DFT results

Calculations on N on Ge's site next to a vacancy of Ge in diamond-cubic Ge (Fd-3m) (at the measured lattice, charge -3, C3v symmetry, atom: the defect's N, with 3 Ge as neighbours) with r2SCAN (remark: a nearby empty level may soften the modes too much) yield an on-site force constant along the stiffest axis (all other atoms fixed) of 14.1 eV/Å², an intermediate principal value of the onsite force-constant tensor Φ_ii (all other atoms clamped) of 14.0 eV/Å² and an on-site force constant along the softest direction (all other atoms fixed) of 2.91 eV/Å².

Calculations on the (Mg_Ga–N_P) defect complex in zinc-blende GaP (charge -1, C3v symmetry, atom: the defect's N, with 3 Ga and 1 Mg as neighbours) with r2SCAN yield an on-site force constant along the stiffest axis (all other atoms fixed) of 13.0 eV/Å², an intermediate principal value of the onsite force-constant tensor Φ_ii (all other atoms clamped) of 12.9 eV/Å² and an on-site force constant along the softest direction (all other atoms fixed) of 11.1 eV/Å².

With r2SCAN, we obtain for Mg on Si's site next to P on Si's site in 4H-SiC (P63mc) (4H polytype, charge 0, C1 symmetry, atom: the defect's P, with 4 C as neighbours) an on-site force constant along the stiffest axis (all other atoms fixed) of 35.9 eV/Å², an intermediate principal value of the onsite force-constant tensor Φ_ii (all other atoms clamped) of 29.2 eV/Å² and an on-site force constant along the softest direction (all other atoms fixed) of 28.8 eV/Å².

Calculations on the (N_C–v_C) defect complex in diamond (C) (charge -1, C3v symmetry, atom: the defect's N, with 3 C as neighbours) with r2SCAN yield an on-site force constant along the stiffest axis (all other atoms fixed) of 45.1 eV/Å², an intermediate principal value of the onsite force-constant tensor Φ_ii (all other atoms clamped) of 44.8 eV/Å² and an on-site force constant along the softest direction (all other atoms fixed) of 23.7 eV/Å².